First-principles data

GGA-PBEsol run on (101) surface of α-cristobalite SiO2 with 4.9 Q³ silanols/nm², band of the Si-O stretch of OH bonded to Si (2 modes per cell) at the reacting site after the step Hf-O-H* + GaMe3 → Hf-O-GaMe2* + CH4 (earlier: HfCl4 binds at O-H and loses Cl as HCl, then H2O replaces the grafted group's Cl with OH, releasing HCl (three times)), A_cell = 1.6 nm² (remark: the product may have lower forms) finished: d_avg of the bonds involved in the stretching mode = 1.622 Å